Calculations on polar orthorhombic Hf$_{0.5}$Zr$_{0.5}$O$_{2}$ (space group 29) with cation-site Ca at 6.25% and compensating O vacancies on 3.12% of the O sublattice (biaxially strained (+2%) (001) film, single Hf$_{15}$Zr$_{15}$Ca$_{2}$O$_{62}$ SQS, coherent polarization reversal, O-crossing path through Pbcm (cation planes traversed)) with DFT (LDA) (remark: not checked against measurements) yield a polarization switching barrier of 137.2 meV per formula unit, an energy of the polarization-reversed state with respect to the starting state, for a fixed dopant arrangement of 0.9 meV per formula unit and a P$_{s}$ = ΔP/2 along the c axis of 64.5 μC/cm2.

With HSE06 on r²SCAN+rVV10 geometries, we obtain for polar orthorhombic (Pca21) ZrO2 with Ti on 12.5% of the cation sites ((111) film at -2% biaxial strain, one quasi-random Zr28Ti4O64 cell, uniform polarization reversal with the polar and spacer layers swapping roles) (remark: not checked against measurements) a polarization switching barrier of 22.3 meV per formula unit.

Calculations on (Li, Zr)-codoped w-GaN with Li on 8.33% and Zr on 16.7% of cation sites (cell relaxed to zero stress, single Ga$_{36}$Zr$_{8}$Li$_{4}$N$_{48}$ SQS, lowest-energy polarization inversion path found with no imposed uniformity, 48 f.u.) with DFT (r2SCAN) (remark: not checked against measurements) yield a polarization switching barrier of 77.1 meV per formula unit.

With DFT-PBEsol, we obtain for wurtzite GaN alloyed with Nd at 25% of the cation sites (cell relaxed to zero stress, single Ga$_{36}$Nd$_{12}$N$_{48}$ SQS, lowest-energy polarization inversion path found with no imposed uniformity, 48 f.u.) (remark: not checked against measurements; the saddle is unconfirmed) a polarization switching barrier of 68.3 meV per formula unit.

Calculations on polar orthorhombic Hf$_{0.5}$Zr$_{0.5}$O$_{2}$ (space group 29) with cation-site Be at 3.12% and compensating O vacancies on 1.56% of the O sublattice (biaxially strained (-2%) (111) film, single Zr$_{16}$Hf$_{15}$BeO$_{63}$ SQS, coherent polarization reversal, O-crossing path through Pbcm (cation planes traversed)) with DFT-PBEsol (remark: not checked against measurements) yield a polarization switching barrier of 126.2 meV per formula unit, an energy of the polarization-reversed state with respect to the starting state, for a fixed dopant arrangement of 5.2 meV per formula unit and a P$_{s}$ = ΔP/2 along the c axis of 63.1 μC/cm2.

Calculations on polar orthorhombic Hf$_{0.5}$Zr$_{0.5}$O$_{2}$ (space group 29) with cation-site Sc at 12.5% and compensating O vacancies on 3.12% of the O sublattice ((001) film with ε$_{xx}$ = ε$_{yy}$ = -2% in the film plane, one Hf$_{14}$Zr$_{14}$Sc$_{4}$O$_{62}$ SQS supercell, homogeneous reversal, former spacer layers carrying the polarization afterwards and former polar layers acting as spacers) with DFT-PBEsol (remark: not checked against measurements; the polar phase is strongly distorted) yield a polarization switching barrier of 41.6 meV per formula unit, an energy of the polarization-reversed state with respect to the starting state, for a fixed dopant arrangement of 39.5 meV per formula unit and a P$_{s}$ = ΔP/2 along the c axis of 41.6 μC/cm2.

Calculations on (Mg, Hf)-codoped w-AlN with Mg on 16.7% and Hf on 16.7% of cation sites (film orientation (0001), biaxial strain -2%, one Al$_{32}$Mg$_{8}$Hf$_{8}$N$_{48}$ SQS, switching path: uniform, via layered hexagonal) with DFT (r2SCAN) (remark: not checked against measurements) yield a polarization switching barrier of 406.9 meV per formula unit, an energy of the polarization-reversed state with respect to the starting state, for a fixed dopant arrangement of -5.7 meV per formula unit and a P$_{s}$ = ΔP/2 along the c axis of 128.3 μC/cm2.

Calculations on wurtzite AlN in which Si replaces 8.33% of the cations and C replaces 8.33% of the anions (unstressed, one Al$_{44}$Si$_{4}$C$_{4}$N$_{44}$ SQS, uniform polarity inversion across the flat-layer hexagonal state) with DFT-PBEsol (remark: not checked against measurements) yield a polarization switching barrier of 236.0 meV per formula unit, an energy of the polarization-reversed state with respect to the starting state, for a fixed dopant arrangement of 16.1 meV per formula unit and a P$_{s}$ = ΔP/2 along the c axis of 137.2 μC/cm2.